Calculated properties

TaS<sub>2</sub>, two-dimensional crystal by DFT-PBE => electronic DOS in a window of about ±0.2 eV centered on the Fermi energy 0.758 states/eV per atom
RuMnO<sub>3</sub> in R3c, No. 161, (0001)-plane biaxial strain: -2% by DFT-PBE => electronic DOS in a window of about ±0.2 eV centered on the Fermi energy 0.392 states/eV per atom, spin polarisation near the Fermi level 92.77 %, highest spin magnetic moment among all atomic sites 2.885 μ_B, ΔE vs. the undeformed cell 4.305 meV atom⁻¹, mean biaxial stress (tension positive) -3.424 GPa
NbSbBr in P-6m2, No. 187, (0001)-plane biaxial strain: +1% by rev-vdW-DF2 => electronic DOS in a window of about ±0.2 eV centered on the Fermi energy 0.695 states/eV per atom, ΔE vs. the undeformed cell 1.631 meV atom⁻¹, mean biaxial stress (tension positive) 1.343 GPa
ErS<sub>2</sub> in P4/nmm, No. 129 by DFT-r2SCAN (remark: doubtful) => electronic DOS in a window of about ±0.2 eV centered on the Fermi energy 0.490 states/eV per atom, spin polarisation near the Fermi level -76.07 %
hcp Au in P63/mmc, -0.5% biaxial strain in the (11-20) plane by r2SCAN+D4 (remark: doubtful) => electronic DOS in a window of about ±0.2 eV centered on the Fermi energy 0.293 states/eV per atom
GeSi<sub>3</sub>C<sub>3</sub>Sn in P3m1, No. 156, uniaxial [11-20] strain of -1.6% by revTPSS => electronic DOS in a window of about ±0.2 eV centered on the Fermi energy 0.137 states/eV per atom
MoWN<sub>2</sub> in Pmm2, No. 25, (010)-plane biaxial strain: -0.5% by DFT (LDA) => electronic DOS in a window of about ±0.2 eV centered on the Fermi energy 0.494 states/eV per atom, Fermi velocity averaged over the Fermi surface 5.783 10⁵ m/s, ΔE vs. the undeformed cell 1.334 meV atom⁻¹, mean biaxial stress (tension positive) -3.581 GPa
vacancy-ordered double perovskite WCs<sub>2</sub>Cl<sub>6</sub> by DFT-PBE => electronic DOS in a window of about ±0.2 eV centered on the Fermi energy 1.357 states/eV per atom, VRH shear modulus G 7.79 GPa, Young's modulus (Voigt–Reuss–Hill average) 20.17 GPa, C<sub>11</sub> 24.26 GPa, C<sub>12</sub> 12.42 GPa, C<sub>44</sub> 9.36 GPa
NbSnSr<sub>2</sub>O<sub>6</sub> in P4/mmm, No. 123 by DFT-PBEsol => electronic DOS in a window of about ±0.2 eV centered on the Fermi energy 0.283 states/eV per atom
Pb<sub>3</sub>Si<sub>5</sub> in P3m1, No. 156 by DFT (LDA) => electronic DOS in a window of about ±0.2 eV centered on the Fermi energy 0.264 states/eV per atom
AlAgAu in R3m, No. 160 by DFT-PBEsol => electronic DOS in a window of about ±0.2 eV centered on the Fermi energy 0.251 states/eV per atom, Fermi velocity averaged over the Fermi surface 10.49 10⁵ m/s
Au<sub>2</sub>Th in P6/mmm, No. 191, under 6 GPa pressure by AM05 => electronic DOS in a window of about ±0.2 eV centered on the Fermi energy 0.583 states/eV per atom, Fermi velocity averaged over the Fermi surface 5.151 10⁵ m/s
Mn<sub>2</sub>Sb<sub>2</sub>Te<sub>5</sub> in P-3m1, No. 164, +4.5% shear, axes [1-100] and [0001] by rev-vdW-DF2 => electronic DOS in a window of about ±0.2 eV centered on the Fermi energy 0.288 states/eV per atom, spin polarisation near the Fermi level 12.81 %, highest spin magnetic moment among all atomic sites 4.121 μ_B, ΔE vs. the undeformed cell 4.872 meV atom⁻¹, shear stress 1.228 GPa
PdCoFe<sub>2</sub> in P4/mmm, No. 123 by DFT-PBEsol => electronic DOS in a window of about ±0.2 eV centered on the Fermi energy 0.708 states/eV per atom, Fermi velocity averaged over the Fermi surface 3.414 10⁵ m/s, spin polarisation near the Fermi level -58.58 %, highest spin magnetic moment among all atomic sites 2.878 μ_B
Al<sub>2</sub>Ga in I4/mmm, No. 139, uniaxial [100] strain of +0.8% by DFT-PBEsol (remark: doubtful: the k-mesh, or the interpolation on it, may be too coarse) => electronic DOS in a window of about ±0.2 eV centered on the Fermi energy 0.351 states/eV per atom, Fermi velocity averaged over the Fermi surface 13.32 10⁵ m/s, ΔE vs. the undeformed cell 0.158 meV atom⁻¹, longitudinal stress in uniaxial tension (+) or compression (−) 0.795 GPa
PdPtCoMn in Pmmm, No. 47, in the MnCoPtNi lattice by DFT (LDA) => electronic DOS in a window of about ±0.2 eV centered on the Fermi energy 1.197 states/eV per atom, Fermi velocity averaged over the Fermi surface 2.770 10⁵ m/s, spin polarisation near the Fermi level 22.94 %, highest spin magnetic moment among all atomic sites 3.086 μ_B
Sc2AlP3 in Immm by r2SCAN+rVV10 => electronic DOS in a window of about ±0.2 eV centered on the Fermi energy 0.091 states/eV per atom
hcp Zn in P63/mmc, +1% uniaxial strain along [0001] by PBE+D3(BJ) => electronic DOS in a window of about ±0.2 eV centered on the Fermi energy 0.187 states/eV per atom, Fermi velocity averaged over the Fermi surface 14.98 10⁵ m/s, longitudinal stress in uniaxial tension (+) or compression (−) 1.070 GPa
Co<sub>5</sub>NbTa<sub>2</sub>Ti<sub>2</sub> in P4/mmm, No. 123, (110)-plane biaxial strain: +3%, cell clamped out of plane by DFT-PBEsol => electronic DOS in a window of about ±0.2 eV centered on the Fermi energy 1.203 states/eV per atom, mean biaxial stress (tension positive) 12.24 GPa
Ru<sub>2</sub>Ti<sub>4</sub>CN in P-3m1, No. 164 by DFT-PBE => electronic DOS in a window of about ±0.2 eV centered on the Fermi energy 0.528 states/eV per atom
ZnSn<sub>2</sub>CdO<sub>4</sub> in Pmm2, No. 25, under 6 GPa pressure by DFT (LDA) => electronic DOS in a window of about ±0.2 eV centered on the Fermi energy 0.120 states/eV per atom
Mg2CdZnSe4 in P4/mmm, -2.25% biaxial strain in the (110) plane, other dimensions held by DFT-PBE (remark: doubtful) => electronic DOS in a window of about ±0.2 eV centered on the Fermi energy 0.105 states/eV per atom
Fe2Co2Ni in I4mm by vdW-DF-cx => electronic DOS in a window of about ±0.2 eV centered on the Fermi energy 1.266 states/eV per atom, spin polarisation near the Fermi level -73.18 %, highest spin magnetic moment among all atomic sites 2.583 μ_B
WP in Fm-3m, No. 225 by DFT-PBEsol => electronic DOS in a window of about ±0.2 eV centered on the Fermi energy 1.063 states/eV per atom, Fermi velocity averaged over the Fermi surface 5.239 10⁵ m/s, ΔE relative to the WC-type structure 833.4 meV atom⁻¹